DFT results

When rhombohedral AgNa₃O₁₂Sb₂Ta₂ [R3] is calculated with GGA-PBEsol (remark: doubtful: it includes the strain energy of another functional's geometry), the Ag₂TaSbO₆–Na₂TaSbO₆ mixing energy (R-3 endmembers as reference) is -1.402 meV/atom.